Computed values

beta-Si3N4 (0001) surface, 6.0 NH2/nm² + 6.0 NH/nm², reaction N-H* + N-Si(SiCl3)Cl2* → (N)2Si(SiCl3)Cl* + HCl (later ligand exchange; following N-H* + Si2Cl6 → N-Si(SiCl3)Cl2* + HCl; the grafted Si is bonded to one NH of the surface; SiCl3 = trichlorosilyl), 1.50 nm² surface cell
functional: HSE06-D3(BJ)//r2SCAN+rVV10
remark: r2SCAN+rVV10 missed its lab check on barriers; may be largely strain; the saddle may be that of another motion
activation barrier: 1.60 eV

bare TiN(100), reaction Ru(tmm)(CO)3 → Ru(tmm)(CO)2* + CO* (Ru(tmm)(CO)3 = tricarbonyl(trimethylenemethane)ruthenium) at a full inhibitor layer of butylamine (bound by BuNH2 → C4H10N* + ½ H2; 5.6 per nm²), 1.78 nm² cell
functional: r2SCAN+rVV10
remark: not checked against measurements; from a constrained structure, not a true saddle; its electronic state is in doubt
activation barrier (from the adsorbed state): 3.87 eV

otherwise clean Si(001)-2×1, calculated in a cell of four dimers, reaction H* + H* → H2(g) (recombinative desorption) at neighbouring atoms of two dimers in one row (Si-H and Si-H), 1.18 nm² cell
functional: RPBE//r2SCAN+rVV10
remark: r2SCAN+rVV10 missed its lab check on barriers; a bare dimer is flat rather than buckled in some state; a state with two lone dangling bonds may have a lower, spin-polarized form; an unconfirmed saddle
activation barrier: 2.06 eV

amorphous Al2O3 with 7.2 F per nm², ligand transfer F* + SiHCl(CH3)2 → Cl* + SiHF(CH3)2, which hands Cl to a top Al atom (originally bonded to 2 O and 2 F), 1.11 nm² cell
functional: HSE06-D3(BJ)//r2SCAN+rVV10
remark: r2SCAN+rVV10 missed its lab check on barriers; one patch of a glass that a learned potential made; the barrier may be largely the molecule's release from another site; the surface is metastable, as it has a lower form
activation barrier (from the adsorbed state): 0.98 eV
transition-state energy (relative to the separated reactants): 0.03 eV
reverse barrier (from the adsorbed products): 0.64 eV

hydroxylated m-ZrO2(-111) with 4.5 × 10¹⁴ bridging OH/cm², reaction C4H9O2* + H* → C4H10O2 at a full inhibitor layer of butanal (bound by butanal + H* → C4H9O*; 3.0 per nm²), 1.33 nm² supercell
functional: HSE06-D3(BJ)//r2SCAN+rVV10
remark: r2SCAN+rVV10 missed its lab check on layers' densities and losses; the reference surface relaxed to a lower form
activation barrier: 1.06 eV
reaction energy (to the adsorbed products): 0.75 eV
reaction energy (to the separated products): 2.53 eV
desorption energy of the gaseous product: 1.78 eV

native oxide of tungsten, modeled as amorphous WO3 with 4.1 OH per nm², reaction butanal → C4H7O* + H* (by C-H scission), 1.46 nm² supercell
functional: optB88-vdW//r2SCAN+rVV10
remark: r2SCAN+rVV10 missed its lab check on barriers; a higher saddle may lie on the way; an unconfirmed saddle; its electronic state is in doubt; one patch of a glass that a learned potential made
activation barrier (from the adsorbed state): 2.32 eV
transition-state energy (relative to the separated reactants): 1.14 eV

amorphous SiO2 with 4.1 OH per nm², etch step (*O)3SiF + H2(g) → (*O)2SiHF + *OH (H2 breaking the Si-O back bond), at the Si that starts bonded to F at 1.58, O at 1.60, O at 1.61 and O at 1.63 Å, whose 1.63 Å bond breaks, 1.45 nm² cell
functional: HSE06-D3(BJ)//r2SCAN+rVV10 with a ωB97M-V cluster correction
remark: r2SCAN+rVV10 missed its lab check on barriers; one patch of a glass that a learned potential made; one site of one small amorphous model; the reference surface relaxed to a lower form; the surface is metastable, as it has a lower form
activation barrier (from the adsorbed state): 2.54 eV
transition-state energy (relative to the separated reactants): 2.47 eV
reverse barrier: 2.35 eV

otherwise H-covered 4H-SiC(0001) with bilayer steps, reaction F* + H* → HF(g) (recombinative desorption) at an atom of a step's edge and a top atom bonded to it (C-F and Si-H), 2.62 nm² cell
functional: ωB97M-V//r2SCAN+rVV10
remark: r2SCAN+rVV10 missed its lab check on barriers
activation barrier: 3.58 eV
reverse barrier (from the adsorbed products): 2.69 eV

bare Ru(0001) surface, reaction FC6H4NH2 → C6H5FN* + H* (by N-H scission), 1.01 nm² supercell
functional: r2SCAN+rVV10
remark: this method missed its lab check on barriers
activation barrier (from the adsorbed state): 1.00 eV
transition-state energy (relative to the separated reactants): -2.35 eV

otherwise clean Si(001)-2×1, with its top layer of Ge, reaction H* + H* → H2(g) (recombinative desorption) at neighbouring atoms of two dimers in one row (Ge-H and Ge-H), 2.36 nm² cell
functional: r2SCAN+rVV10
remark: this method missed its lab check on barriers; a state with two lone dangling bonds may have a lower, spin-polarized form
activation barrier (from the start of the path): 1.50 eV
reverse barrier (from the adsorbed products): 0.55 eV

hydrogen-passivated Ge(100)-2×1 surface with one hydrogen atom on each dimer atom, etch step (*Ge)2(*GeH)GeH + HF(g) → (*Ge)2GeHF + *GeH2 (HF breaking the Ge-Ge dimer bond), 1.28 nm² surface cell
functional: r2SCAN+rVV10
remark: this method missed its lab check on barriers
activation barrier (from the adsorbed state): 1.39 eV
transition-state energy (relative to the separated reactants): 1.20 eV
reverse barrier: 1.54 eV

amorphous TiO2 with 4.1 OH per nm², reaction C5H7O2* + H* → Hacac at a full inhibitor layer of acetylacetone (enol) (bound by Hacac + OH* → C5H7O2* + H2O; 2.0 per nm²), 1.46 nm² cell
functional: HSE06-D3(BJ)//r2SCAN+rVV10
remark: r2SCAN+rVV10 missed its lab check on layers' densities and losses; a higher saddle may lie on the way; one patch of a glass that a learned potential made
activation barrier: 0.39 eV

clean InP(001)-2×4 with mixed dimers, reaction Al(CH3)3(g) → Al(CH3)2* + CH3* (dissociative adsorption; Al(CH3)2 goes to the P atom and CH3 to the In atom) at the two atoms of one dimer (bare In and bare P), 2.77 nm² cell
functional: r2SCAN+rVV10
remark: this method missed its lab check on barriers
activation barrier (from the adsorbed state): 0.10 eV
transition-state energy (relative to the separated reactants): -1.07 eV
reverse barrier: 0.00 eV

hydroxylated monoclinic HfO2(-111) with 2.3 terminal and 2.3 bridging OH/nm², reaction O-H* + HfCp(NMe2)3 → O-Hf(NMe2)3* + CpH (first ligand exchange), 1.31 nm² surface cell
functional: r2SCAN+rVV10
remark: this method missed its lab check on barriers; a higher saddle may lie on the way; a lower path may exist
activation barrier (from the adsorbed state): 0.70 eV
transition-state energy (relative to the separated reactants): -0.56 eV
reverse barrier (from the adsorbed products): 2.59 eV
overall barrier (largest rise from any state to a later one, desorption included): 0.70 eV

bare Mo(110) surface, reaction pyridine → C5H4N* + H* (by C-H scission), 1.12 nm² supercell
functional: rev-vdW-DF2//r2SCAN+rVV10
remark: r2SCAN+rVV10 missed its lab check on barriers
activation barrier (from the adsorbed state): 0.76 eV
transition-state energy (relative to the separated reactants): -2.10 eV

Cu2O(100) with 5.6 bridging OH per nm² (a model of copper's native oxide), carrying the product of O-H* + Ru(PhEt)(Et-chd) → O-Ru(PhEt)(Et-chd·H)*, reaction Ru(PhEt)(Et-chd·H)* + H2 → RuH(PhEt)(Et-chd·H)* + H* (with that H on an atom that held the fragment), 1.43 nm² cell
functional: optB88-vdW//r2SCAN+rVV10
remark: not checked against measurements; a lower path may exist
activation barrier (from the adsorbed state): 1.07 eV
transition-state energy (relative to the separated reactants): 0.94 eV